PBEsol run on Ni4GeSi3 (P21) finished: density of states within about 0.4 eV of the Fermi level = 0.289 states/eV per atom
rev-vdW-DF2 run on Ga3As2Sb (P2/m) finished: density of states within about 0.4 eV of the Fermi level = 0.478 states/eV per atom
r2SCAN run on WTe3O12 (Pmm2) (remark: doubtful: the average over energy may be far from the value at the Fermi level itself, and can even change the other way) finished: density of states within about 0.4 eV of the Fermi level = 0.203 states/eV per atom
LAK run on Ag5InAsO6 (P312) finished: density of states within about 0.4 eV of the Fermi level = 0.133 states/eV per atom
PBEsol run on Al9Nb3Ti4 (P4/mmm), biaxial ε∥ = -3%, (001) plane finished: density of states within about 0.4 eV of the Fermi level = 0.633 states/eV per atom, mean in-plane stress, positive in tension = -7.017 GPa
PBE+D3 run on Sn2GeSi (Pm), sheared by +1.2% between the [010] and [100] axes finished: density of states within about 0.4 eV of the Fermi level = 0.087 states/eV per atom, energy relative to the unstrained cell = 0.407 meV/atom, shear stress = 0.384 GPa
PBE run on Zr2S3Te (Pmn21), biaxial ε∥ = -3%, (010) plane (remark: doubtful) finished: density of states within about 0.4 eV of the Fermi level = 0.407 states/eV per atom
PBEsol run on VWO4 (Cmmm) finished: density of states within about 0.4 eV of the Fermi level = 0.538 states/eV per atom, largest spin moment on one atom = 1.133 μB
PBE run on TiVO4 (Pmmm) finished: density of states within about 0.4 eV of the Fermi level = 0.390 states/eV per atom, spin polarisation near the Fermi level = 92.42 %, largest spin moment on one atom = 1.026 μB
SCAN run on Sn4InPdAu2 (Pmn21), P = 0.5 GPa finished: density of states within about 0.4 eV of the Fermi level = 0.380 states/eV per atom
PBE run on Ti7NbC4 (R3m) finished: density of states within about 0.4 eV of the Fermi level = 0.571 states/eV per atom
r2SCAN+D3(BJ) run on W3NbS2Se6 (P3m1), +3.6% (0001) biaxial strain, out-of-plane dimension fixed finished: density of states within about 0.4 eV of the Fermi level = 0.217 states/eV per atom, energy relative to the unstrained cell = 38.71 meV/atom, mean in-plane stress, positive in tension = 7.974 GPa
PBEsol run on AlGaTi (I41md) finished: density of states within about 0.4 eV of the Fermi level = 0.424 states/eV per atom
TPSS run on Nb2TiHf3N6 (P-3m1) finished: density of states within about 0.4 eV of the Fermi level = 0.365 states/eV per atom
r2SCAN run on Ti2ZrNbGe2Si6 (C222), -0.8% biaxial strain in the (010) plane finished: density of states within about 0.4 eV of the Fermi level = 0.281 states/eV per atom, energy relative to the unstrained cell = 1.832 meV/atom, mean in-plane stress, positive in tension = -2.400 GPa
LDA run on CuBaF4 (Cmc21) (remark: doubtful: this method may have relaxed the cell to another structure than the given one) finished: density of states within about 0.4 eV of the Fermi level = 0.309 states/eV per atom
PBE run on Al3Pt5 (Pbam), biaxial ε∥ = -1.2%, (001) plane finished: density of states within about 0.4 eV of the Fermi level = 0.280 states/eV per atom
LDA run on Cu2SSe (P3m1) finished: density of states within about 0.4 eV of the Fermi level = 0.330 states/eV per atom
revTPSS run on Nb7ZrN8 (Cmmm) finished: density of states within about 0.4 eV of the Fermi level = 0.442 states/eV per atom
PBE run on CoMnZr12Te4 (P-62m), biaxial ε∥ = +1%, (0001) plane finished: density of states within about 0.4 eV of the Fermi level = 0.789 states/eV per atom
PBEsol run on Pb2CGe (Cm), -3% biaxial strain in the (100) plane (remark: doubtful) finished: density of states within about 0.4 eV of the Fermi level = 0.326 states/eV per atom, energy relative to the unstrained cell = 11.85 meV/atom
r2SCAN run on Zn6AuNi5 (Pmmm), +3% (100) biaxial strain, out-of-plane dimension fixed finished: density of states within about 0.4 eV of the Fermi level = 0.356 states/eV per atom
rev-vdW-DF2 run on Bi8Se9 (R-3m), cell parameters taken from Bi8Te9 finished: density of states within about 0.4 eV of the Fermi level = 0.179 states/eV per atom
LDA run on Mo3TaS8 (P-6m2), biaxial ε∥ = +3%, (0001) plane finished: density of states within about 0.4 eV of the Fermi level = 0.187 states/eV per atom